Calculated properties

At the PW6B95-D3(BJ)//ωB97X-D3(BJ) level, the pre-reactive complex for the protonolysis reaction RuCl4 + CH3OH → Ru(CH3O)Cl3 + HCl in the gas phase (S = 0) (remark: not checked against measurements; a ground state's spin is unsure) shows an enthalpy at 298 K relative to the separated reactants of -60.3 kJ/mol.
According to optB88-vdW//rev-vdW-DF2, Ru(chd)(CO)3 adsorbed on Al-terminated RuAl(100) precovered with 4.3 C2H5 per nm² (1.61 nm² cell, chd: 1,3-cyclohexadiene) (remark: the same calculation in rev-vdW-DF2 missed its lab check on clean surfaces) has an adsorption energy (negative if bound) of -0.91 eV and a change in adsorption energy from the clean surface (positive if weaker) of 0.50 eV.
At the r2SCAN level, substitutional N at the O site in amorphous InGaZnO$_4$ (where the host O had one 2.02 Å bond to Ga and three bonds to In of 2.11, 2.16 and 2.29 Å) (remark: a learned potential made the glass; not checked against measurements, and a related check on crystals missed; one site in one model; includes a lasting rearrangement of the glass) shows a transition level above valence band (+1/-1) of 0.78 eV.
At the r2SCAN+rVV10 level, Te-doped brookite TiO$_2$ (1 Te on Ti sites per 8 f.u.) (stress σ = 0) (remark: this method missed its lab check; these methods wrongly put other TiO2 phases below rutile; the brookite cell's phonons weren't tested) shows an energy relative to the rutile phase of -18.2 meV per formula unit.
At the HSE06 level, Pca21-phase HfO$_2$ in which Zr fills adjacent cation planes normal to a in turn, on 50% of the cation sites (σ = 0, Hf$_{16}$Zr$_{16}$O$_{64}$ simulation cell, monodomain, direction 1 = longest axis, direction 3 = +P defined from the fluorite structure) (remark: not checked against measurements) shows an elastic constant C11 of 370 GPa, an elastic constant C22 of 415 GPa, an elastic constant C33 of 406 GPa, an elastic constant C23 of 132 GPa, an elastic constant C13 of 105 GPa and an elastic constant C12 of 141 GPa.
According to r2SCAN ΔSCF on HSE06 geometries, an N atom (bonded to 1 H at 1.02 Å, 2 Si at 1.82 Å and 1 Ga at 2.01 Å; bonded to the added H; 1.2 Å into the amorphous Si3N4 from the interface at the metal face (0001) of Al0.25Ga0.75N) at interstitial H (charge +1; 1.5 Å into the amorphous Si3N4 from the interface at the metal face (0001) of Al0.25Ga0.75N) in a stack of Si$_3$N$_4$/Al$_{0.25}$Ga$_{0.75}$N (polar faces) (remark: atoms' shifts narrowly missed their lab check; one small model of the interface) has a core-level N 1s binding-energy shift (relative to the same atom without the defect) of 2.79 eV.
At the r2SCAN+rVV10 level, the reaction MoCl5 → MoCl4* + Cl* at a full inhibitor layer of aniline (bound by aniline → C6H6N* + ½ H2; 1.9 per nm²) on bare Ru(0001) (1.57 nm² cell) (remark: an unconfirmed saddle; the inhibitors move aside, over an unknown barrier) shows a Bader charge of the reacting Ru atom at the transition state of 0.09 e, a Bader charge of the reacting Mo atom at the transition state of 1.45 e and a Bader charge of the reacting Cl atom at the transition state of -0.54 e.
According to r2SCAN+rVV10, the reaction GeH3SiH3(g) → GeH3* + SiH3* (dissociative adsorption) at two bonded surface atoms (bare Si and bare Si) on otherwise hydrogen-terminated Si(110) surface (simulation cell of area 1.25 nm²) (remark: not checked against measurements) has an adsorption energy before reaction (negative if bound) of -0.58 eV and a reaction energy (from the separated reactants to the product) of -2.59 eV.
At the ωB97M-V//r2SCAN+rVV10 level, the reaction O-[C3H9Si]* + Hf(NMe2)4 → O-Hf(NMe2)3* + [C3H9Si]NMe2 (Hf(NMe2)4 = tetrakis(dimethylamido)hafnium) at a full inhibitor layer of (dimethylamino)trimethylsilane (bound by SiMe3(NMe2) + H* → SiC3H9* + C2H7N; 2.0 per nm²), less one molecule per cell, on β-Si$_3$N$_4$(0001) with 6.0 OH/nm² and 6.0 NH/nm² (supercell area of 1.50 nm²) (remark: not checked against measurements; an unconfirmed saddle; the slab has a lower form) shows a transition-state energy (relative to the separated reactants) of 1.10 eV and an activation barrier (from the adsorbed state) of 2.51 eV.
At the r2SCAN level, W substituting for Si at the coincidence interface of tetragonal WSi2(110) with Si-terminated 3C-SiC(111) (most stable site, 0.71 nm² per antisite atom, 4:9 coincidence of surface unit cells, 0.2° in-plane rotation, strain in SiC of -1.7% and -2.5%) (remark: an idealized interface, with no sites tried inside the SiC) shows a shortest W-C distance from the antisite atom of 2.37 Å, a shortest W-Si distance from the antisite atom of 2.54 Å, a shortest W-W distance from the antisite atom of 2.62 Å, a Bader charge of the W antisite atom of 0.46 e, a Hirshfeld magnetic moment of the W antisite atom of 0.00 μB and a Voronoi volume of the W antisite atom of 14.5 Å³.
According to ωB97M-V/SMD//B3LYP-D4 with 12 explicit outer waters, the aqueous half-reaction [SbOF2(OH)3]²⁻ + 2 H⁺ + 2 e⁻ ⇌ [SbF2(OH)3]²⁻ + H2O (remark: the method's mean absolute error on like measurements is 0.19 V; a species often fell apart among outer waters) has a standard reduction potential vs SHE of 0.50 V.
According to r2SCAN+rVV10, Hf-for-Al substitution at the (10-10) 180° domain wall of wurtzite-structure AlN (zigzag polarity inversion boundary (IDB*), +2% biaxial strain normal to [0001], defect charge +1 e, one defect for every 93 Å² of boundary) has a shortest bond of Hf (at its best place at the wall) of 2.03 Å, a Bader charge of Hf (at its best place at the wall) of 2.37 e, a shortest bond of Hf (in its preferred domain) of 2.03 Å and a Bader charge of Hf (in its preferred domain) of 2.35 e.
At the RPBE//r2SCAN+rVV10 level, the reaction O-Si(nPr)Cl2* + H → O-SiCl2* + C3H8 (ligand's removal by a hydrogen atom; following O-H* + Si(nPr)Cl3 → O-Si(nPr)Cl2* + HCl; the grafted Si is bonded to one O of the surface) on α-cristobalite SiO2(101) with 4.9 single silanols per nm² (1.63 nm² cell) (remark: not checked against measurements) shows an activation barrier (from the adsorbed state) of 0.92 eV, a transition-state energy (relative to the separated reactants) of 1.02 eV, a reverse barrier (from an intermediate) of 1.81 eV and an overall barrier (largest rise from any state to a later one, desorption included) of 1.02 eV.
According to dielectric-dependent r2SCAN hybrid on r2SCAN geometries, substitutional C on the In site at the P-core 30° Shockley partial in indium monophosphide (F-43m) (Burgers vector 1/6⟨112⟩, line along ⟨110⟩, glide plane (111), core structure: glide set, with its core atoms paired along the line, one defect per 16.7 Å of line) (remark: the same calculation in r2SCAN missed its lab check in Si) has a binding energy to the dislocation (positive if they attract, Fermi level at mid-gap, charge 0 at the core and +1 in the bulk) of 1.09 eV.
At the HSE06 level, a Si atom (bonded to 3 Si at 2.25 to 2.30 Å; 0.0 Å from the defect's centre; 1.3 Å into the Si from the Si/SiO2 interface at the channel's upper face) at a Si dangling bond (backed by three Si) (charge +1; 1.3 Å into the Si from the Si/SiO2 interface at the channel's upper face) in a stack of HfO$_2$/nitrided SiO$_2$/Si(001) (remark: one small model of the interface) shows an intrinsic-atomic-orbital (IAO) charge of Si (ground state) of 0.24 e.
According to HSE06, Si on Mo's site in free-standing monolayer 2H-MoSe2 (remark: such sites, shapes and spins missed their lab check) has a distance from the Si atom to its nearest neighbour, Se (charge +1) of 2.34 Å, a Bader charge of the Si atom (charge +1) of 1.74 e, a distance from the Si atom to its nearest neighbour, Se (charge 0) of 2.35 Å, a Bader charge of the Si atom (charge 0) of 1.82 e, a net spin moment (charge -1) of 1 μB and a distance from the Si atom to its nearest neighbour, Se (charge -1) of 2.35 Å.